Calculations on In₆O₁₂W in R3̄, No. 148 with HSE06 yield a calculated bandgap of 3.69 eV.
With DSH, we obtain for STeZn₂ in C2, No. 5 a calculated bandgap of 2.23 eV. When ZnS0.5Te0.5 (alloy) is measured, the band gap is 2.36 eV.
With HSE06+D3(BJ), we obtain for Sb₂Se₃Si₂Te₃ in P1, No. 1 a calculated bandgap of 1.07 eV.
Calculations on AlBa₂O₆Ta in Fm3̄m, No. 225 (at 10 GPa) with DD-PBE0 yield a calculated bandgap of 5.58 eV.
Calculations on Fr₂Hg₂Li₂SeTe₃ in C2, No. 5 with HSE06 yield a calculated bandgap of 1.39 eV.
Calculations on BiCrO₄ in C2/c, No. 15 with HSE06 (remark: doubtful: it relaxed to a cell whose proportions differ from the given one's by over 8%) yield a calculated bandgap of 1.75 eV.
With HSE06, we obtain for BaMgO₃Pt in C2/m, No. 12 a calculated bandgap of 2.66 eV.
With mBEEF, we obtain for S₂SnTe₂Ti in P3m1, No. 156 a calculated bandgap of 0.00 eV.
Calculations on TiIrAl in P-62m with HISS+SOC yield a calculated bandgap of 0.00 eV.
With LDA, we obtain for Hf3TaP4 in P3m1 a calculated bandgap of 0.00 eV.
Calculations on LiAsCO in Cmcm with HSE06+D3(BJ) yield a calculated bandgap of 2.44 eV.
With HSE06, we obtain for InAu2AsS4 in P1 (at 4 GPa) a calculated bandgap of 1.05 eV.